DFT results

crystal, system, theory, remark, result
bare Ru(0001), "reaction [C6H5N]H* + NiCp2 → [C6H5N]Ni(C5H5)* + CpH (NiCp2 = bis(cyclopentadienyl)nickel) at a full inhibitor layer of aniline (bound by aniline → C6H6N* + ½ H2; 1.9 per nm²), less one molecule per cell,, 1.57 nm² cell", optB88-vdW//r2SCAN+rVV10, not checked against measurements, "overall reaction energy, separated reactants to separated products -1.33 eV"
bare Cu(111), "RuO4 adsorbed on a full inhibitor layer of isopropanol (bound by iPrOH → C3H7O* + ½ H2; 3.4 per nm²), less one molecule per cell,, 1.48 nm² cell", r2SCAN+rVV10, "not checked against measurements; the inhibitors move aside, over an unknown barrier", molecular adsorption energy (negative if bound) -3.75 eV
a-HfO2 slab with 6.7 surface OH per nm², "(cyclopentadienyl)tris(dimethylamido)zirconium adsorbed on a full inhibitor layer of butanethiol (bound by BuSH + OH* → C4H9S* + H2O; 3.3 per nm²), cell footprint 1.19 nm²", transition-state theory on rev-vdW-DF2//r2SCAN+rVV10, not checked against measurements; one patch of a glass that a learned potential made; with estimated vibrations, common logarithm of k_des in s⁻¹ for the molecularly adsorbed species leaving intact at 150 °C 12.3
clean TiN (100) facet, "reaction [C5H7O2]* + RuCpEt(CO)2 → [C5H7O2]Ru(C5H5)Et(CO)* + CO (RuCpEt(CO)2 = dicarbonyl(cyclopentadienyl)(ethyl)ruthenium) at a full inhibitor layer of acetylacetone (enol) (bound by Hacac → C5H7O2* + ½ H2; 3.4 per nm²), less one molecule per cell,, cell footprint 1.78 nm²", rev-vdW-DF2//r2SCAN+rVV10, "not checked against measurements; from a constrained structure, not a true saddle; other bonds change too", apparent activation energy relative to the separated reactants 2.98 eV
bare W(110) surface, "reaction [C6H6N]* + Si(OH)(OtBu)3 → OH* + [C6H6N]Si(OtBu)3* (Si(OH)(OtBu)3 = tris(tert-butoxy)(hydroxy)silane) at a full inhibitor layer of aniline (bound by aniline → C6H6N* + ½ H2; 2.7 per nm²), cell footprint 1.48 nm²", optB88-vdW//r2SCAN+rVV10, not checked against measurements; an unconfirmed saddle, apparent activation energy relative to the separated reactants 0.35 eV; transition-state energy relative to the adsorbed state 1.66 eV
a-SiO2 slab with 4.1 surface OH per nm², "reaction OH* + Si(OH)(OtBu)3 → C12H27O4Si* + H2O (Si(OH)(OtBu)3 = tris(tert-butoxy)(hydroxy)silane) at a full inhibitor layer of (dimethylamino)trimethylsilane (bound by SiMe3(NMe2) + H* → SiC3H9* + C2H7N; 2.8 per nm²), less one molecule per cell,, at a gas pressure of 10 Pa, in a 1.45 nm² simulation cell", transition-state theory on rev-vdW-DF2//r2SCAN+rVV10, not checked against measurements; one patch of a glass that a learned potential made; the slab has a lower form; with estimated vibrations, "log10 of the net turnover frequency in s⁻¹ at 150 °C, neglecting competing reactions -12.0; log10 of the net turnover frequency in s⁻¹ at 250 °C, neglecting competing reactions -10.4; log10 of the net turnover frequency in s⁻¹ at 350 °C, neglecting competing reactions -9.2"
"amorphous Si3N4 with 4.3 NH2 and 4.3 NH per nm², carrying the product of N-H* + Ru(cymene)(chd) → N-Ru(cymene)(chd·H)*", "H2 adsorbed, at a gas pressure of 10 Pa, in a 1.16 nm² simulation cell", transition-state theory on ωB97M-V//r2SCAN+rVV10, not checked against measurements; one patch of a glass that a learned potential made; the reference surface relaxed to a lower form; the slab has a lower form, "base-10 logarithm of the equilibrium fractional coverage of the intact adsorbate at 250 °C, without reactions -8.2"
bare Co(0001) surface, "reaction C2H3O2* + H2 → AcOH + H* at a full inhibitor layer of acetic acid (bound by AcOH → C2H3O2* + ½ H2; 6.8 per nm²), at a gas pressure of 10 Pa, in a 1.47 nm² simulation cell", transition-state theory on optB88-vdW//r2SCAN+rVV10, r2SCAN+rVV10 missed its lab check on layers' densities and losses; includes a rearrangement of the surface; other bonds change too, "log10 of the net turnover frequency in s⁻¹ at 150 °C, neglecting competing reactions -1.7; log10 of the net turnover frequency in s⁻¹ at 250 °C, neglecting competing reactions -0.8; log10 of the net turnover frequency in s⁻¹ at 350 °C, neglecting competing reactions -0.2; log10 of the net turnover frequency in s⁻¹ at 450 °C, neglecting competing reactions 0.2"